La3Ga5HfO14 (P321)
functional: r2SCAN
shear modulus: 48.7 GPa
Young's modulus: 131 GPa
Poisson ratio: 0.34
density: 6.30 g/cm³
hydrostatic bulk modulus: 134 GPa
universal anisotropy index: 0.31

Fe$_{2}$GaSi (P4/mmm, tetragonal)
functional: r2SCAN
reflectance (450 nm): 42 %
reflectance (550 nm): 51 %
reflectance (633 nm): 52 %
reflectance (650 nm): 51 %

CsNa$_{2}$TlF$_{6}$ (R3, rhombohedral)
functional: r2SCAN
volume: 16.9 Å³/atom

Zr$_{2}$Cu$_{2}$Ga (P4/mbm, tetragonal)
functional: r2SCAN
remark: metallic, and in good metals electrons carry most of the heat
bulk over shear modulus: 2.63
longitudinal sound speed: 5.13 km/s
transverse sound speed: 2.58 km/s
mean sound speed: 2.89 km/s
Debye temperature: 335 K
minimum lattice thermal conductivity: 0.87 W/(m K)

MgPdSn$_{3}$ (C2/m, monoclinic)
functional: r2SCAN
elastic constant (C44): 28.7 GPa
elastic constant (C55): 26.3 GPa
elastic constant (C66): 10.4 GPa
elastic constant (C15): 4.0 GPa
elastic constant (C25): -4.8 GPa
elastic constant (C35): 1.2 GPa

Sc$_{3}$Co$_{2}$Pt (P4/mmm, tetragonal)
functional: r2SCAN
states at the Fermi level: 0.34 per eV per atom

RbLiFe$_{2}$Cl$_{8}$ (C2/m, monoclinic)
functional: r2SCAN+U+rVV10
nearest neighbours (Fe–Cl): 2.19 Å
nearest neighbours (Li–Cl): 2.49 Å
nearest neighbours (Rb–Cl): 3.28 Å

Sc2ZnAl5 (Pbam)
functional: r2SCAN
reflectance (450 nm): 62 %
reflectance (550 nm): 63 %
reflectance (633 nm): 57 %
reflectance (650 nm): 57 %

C15H17N3O (P-1)
functional: r2SCAN
r2SCAN gap without the coupling: 2.86 eV

Ge$_{5}$SbTe$_{4}$ (I4/mmm, tetragonal)
functional: r2SCAN+rVV10
volume: 25.5 Å³/atom

ZrTi$_{3}$Mo$_{2}$ (P4/mmm, tetragonal)
functional: r2SCAN
electrons per atom (filled shells, Zr 4d): 3.2
band centre from the Fermi level (filled shells, Zr 4d): -1.35 eV
electrons per atom (filled shells, Ti 3d): 2.8
band centre from the Fermi level (filled shells, Ti 3d): -1.39 eV
electrons per atom (filled shells, Mo 4d): 5.5
band centre from the Fermi level (filled shells, Mo 4d): -1.72 eV

Ce$_{3}$Mn$_{2}$N$_{6}$ (I4/mmm, tetragonal)
functional: r2SCAN
nearest neighbours (Mn–N): 1.91 Å
nearest neighbours (Ce–N): 2.22 Å

SrNiCuIn (R3m, rhombohedral)
functional: r2SCAN
volume: 22.4 Å³/atom

Tb$_{2}$PtAl$_{6}$Si$_{4}$ (R$\bar{3}$m, rhombohedral)
functional: r2SCAN
mean Bader charge (Tb): 1.54 e
mean Bader charge (Pt): -4.42 e
mean Bader charge (Al): 1.90 e
mean Bader charge (Si): -2.51 e

SrMoNiP$_{2}$ (I$\bar{4}$m2, tetragonal)
functional: r2SCAN
quadrupole coupling size (Mo): 1.93 MHz
highest NQR line (Mo): 0.580 MHz
field gradient Vzz (Ni): 1.72 ×10²¹ V/m²
field gradient's asymmetry (Ni): 0.00
quadrupole coupling size (Ni): 6.74 MHz
highest NQR line (Ni): 3.37 MHz

C$_{8}$H$_{5}$BrCl$_{3}$N$_{3}$ (P2$_{1}$/m, monoclinic)
functional: r2SCAN+rVV10
electron mass (along a): 1.5 m_e
electron mass (along b): 4.9 m_e

Sr$_{2}$RhCu$_{3}$Sn$_{4}$ (P$\bar{4}$m2, tetragonal)
functional: r2SCAN
states at the Fermi level: 0.45 per eV per atom

SrSb$_{3}$Se$_{6}$ (P2$_{1}$/m, monoclinic)
functional: r2SCAN+rVV10
elastic constant (C44): 13.1 GPa
elastic constant (C55): 6.2 GPa
elastic constant (C66): 21.0 GPa
elastic constant (C15): 3.1 GPa
elastic constant (C25): 3.7 GPa
elastic constant (C35): -2.7 GPa

MnCu$_{8}$Ga$_{2}$ (C2/m, monoclinic)
functional: r2SCAN
electrons per atom (filled shells, Ga 4p): 2.8
band centre from the Fermi level (filled shells, Ga 4p): -4.27 eV

FrCuF3 (I4/mcm)
functional: r2SCAN
nearest neighbours (Cu–F): 1.84 Å
nearest neighbours (Fr–F): 3.12 Å

SrZnF$_{6}$ (P$\bar{1}$, triclinic)
functional: r2SCAN
calculated least direct gap: 0.62 eV

Pd$_{2}$BiAs (R$\bar{3}$m, rhombohedral)
functional: r2SCAN
interband ε2 (3 eV): 13
interband ε2 (5 eV): 9.4

WNi3Pt12 (P4/mmm)
functional: r2SCAN
formation energy: -0.13 eV/atom

Sc3Au2Zn2 (Cmmm)
functional: r2SCAN
permittivity at 633 nm (ε1): -5.3
permittivity at 633 nm (ε2): 8.0